Calculated properties

- monoclinic BiSbSeTe$_2$ (C2/m), two-dimensional crystal, number of layers: 2: PBE+D3(BJ) mean nearest-neighbour (NN) spacing 2.990 Å, z$_{max}$ − z$_{min}$ of the atomic positions 17.08 Å, average interlayer distance d 9.914 Å
- (10$\bar{1}$0)-oriented trigonal magnesium plumbide surface (P$\bar{3}$m1), d$_{slab}$ = 5.9 Å: r²SCAN WF 3.48 eV